Formula & Symmetry & Case & Method & Remark & Result \\
\hline
Ga₄Sb₂SnTe & Fmm2, no. 42 & +1.6% isotropic strain within the (001) plane & DFT (PBEsol) & - & strain energy per atom 3.364 meV/atom; mean biaxial stress (tension positive) 1.135 GPa \\
CoInMn₂ & F4̄3m, no. 216 & -1.2% isotropic strain within the (001) plane & PET-OMat-S (machine-learned potential) & - & strain energy per atom 0.182 meV/atom; mean biaxial stress (tension positive) -0.077 GPa \\
Pb4Bi4Se5Te5 & Pm & +2.4% biaxial strain in the (001) plane, other dimensions held & rev-vdW-DF2 & - & strain energy per atom 9.612 meV/atom; mean biaxial stress (tension positive) 2.030 GPa \\
Ba₃O₇Ti₂ & Imm2, no. 44 & -2% isotropic strain within the (010) plane & SG4 & - & strain energy per atom 9.065 meV/atom; mean biaxial stress (tension positive) -5.446 GPa \\
ordered Ge₀.₃₇₅Sn₀.₃₇₅Si₀.₂₅ & Cm, no. 8 & (001) in-plane biaxial strain of +1.5%, no out-of-plane cell relaxation & DFT (PBEsol) & - & strain energy per atom 4.539 meV/atom; mean biaxial stress (tension positive) 1.926 GPa \\
MgCu4Sn-type LaMgNi₄ & - & +1.5% isotropic strain within the (001) plane & PET-OMAD-S (machine-learned potential) & - & strain energy per atom 2.998 meV/atom; mean biaxial stress (tension positive) 2.149 GPa \\
In4AlP4Sb & R3m & -0.5% uniaxial strain along [0001] & mBEEF & - & strain energy per atom 0.854 meV/atom; axial stress under uniaxial loading (tensile positive) -0.516 GPa \\
Al₂CuNi₂Pt & Amm2, no. 38 & uniaxially strained by +1.6% along [001] & PET-OMat-S (machine-learned potential) & - & strain energy per atom 1.125 meV/atom; axial stress under uniaxial loading (tensile positive) 1.838 GPa \\
Ga₂GeMn₅ & I4̄m2, no. 119 & +1% isotropic strain within the (001) plane & MACE-MPA-0 (machine-learned potential) & not the ground state & strain energy per atom 0.848 meV/atom; mean biaxial stress (tension positive) 1.017 GPa \\
ordered In₁.₇₅Ga₀.₂₅AsBi & Pm, no. 6 & under uniaxial strain of +1% in the [010] direction, other dimensions fixed & DFT (PBEsol) & - & strain energy per atom 0.622 meV/atom; axial stress under uniaxial loading (tensile positive) 0.642 GPa \\
Nb5V2 & I4/mmm & -3.6% biaxial strain in the (001) plane, other dimensions held & SevenNet-l3i5 (machine-learned potential) & - & strain energy per atom 44.20 meV/atom; mean biaxial stress (tension positive) -12.69 GPa \\
FeGa₅Ta & P4/mmm, no. 123 & (001) in-plane biaxial strain of -2.25%, no out-of-plane cell relaxation & DFT (PBEsol) & - & strain energy per atom 15.54 meV/atom; mean biaxial stress (tension positive) -7.521 GPa \\
PdAs2O6 & P-31m & +0.5% biaxial strain in the (10-10) plane & PET-MAD-S 1.6 (machine-learned potential) & - & strain energy per atom 0.406 meV/atom; mean biaxial stress (tension positive) 1.194 GPa \\
HfZrTaS6 & - & sheet, -1.2% biaxial strain in its plane & MACE-MPA-0 (machine-learned potential) & - & strain energy per atom 3.350 meV/atom; mean in-plane 2D stress (positive = tensile) -1.247 N/m \\
CrPTi & P6̄2m, no. 189 & (0001) in-plane biaxial strain of +2.4%, no out-of-plane cell relaxation & PET-OMat-S (machine-learned potential) & - & strain energy per atom 22.54 meV/atom; mean biaxial stress (tension positive) 10.92 GPa \\
AlB₅N₆ & P3m1, no. 156 & (101̄0) in-plane biaxial strain of -3.6%, no out-of-plane cell relaxation & GFN1-xTB (tight binding) & - & strain energy per atom 48.42 meV/atom; mean biaxial stress (tension positive) -34.74 GPa \\
trifluoromethyl iodide & Cmc2₁, no. 36 & (010) in-plane biaxial strain of +1.5%, no out-of-plane cell relaxation & r²SCAN+D3(BJ) & - & strain energy per atom -0.551 meV/atom; mean biaxial stress (tension positive) 0.235 GPa \\
SrMgAg2In2 & P-3m1 & +1% biaxial strain in the (0001) plane, other dimensions held & TM & doubtful & strain energy per atom 2.019 meV/atom \\
Al₄Rh₂Ru & R3m, no. 160 & -1% isotropic strain within the (0001) plane & hybrid DFT (HSE06) & - & strain energy per atom 2.804 meV/atom; mean biaxial stress (tension positive) -3.351 GPa \\
Fr2ZnCdAs2 & P-6m2 & +1.5% biaxial strain in the (0001) plane, other dimensions held & hybrid DFT (HSE06) & - & strain energy per atom 4.624 meV/atom; mean biaxial stress (tension positive) 1.347 GPa \\
HfZrSe10 & Amm2 & -3.6% biaxial strain in the (001) plane, other dimensions held & PET-OMat-S+D3(BJ) (machine-learned potential) & - & strain energy per atom 24.17 meV/atom; mean biaxial stress (tension positive) -4.611 GPa \\
Ag₃Se₄Te & Cmmm, no. 65 & under uniaxial strain of +1% in the [001] direction, other dimensions fixed & DFT (PBEsol) & - & strain energy per atom 0.728 meV/atom; axial stress under uniaxial loading (tensile positive) 1.078 GPa \\
c-titanium(IV) sulfide & - & -1% isotropic strain within the (110) plane & DFT (PBEsol) & - & strain energy per atom 1.598 meV/atom; mean biaxial stress (tension positive) -1.172 GPa \\
ordered Sc₀.₇₅Al₀.₂₅N & P2/m, no. 10 & -0.75% isotropic strain within the (100) plane & PET-OMAD-S (machine-learned potential) & - & strain energy per atom 1.847 meV/atom; mean biaxial stress (tension positive) -3.722 GPa \\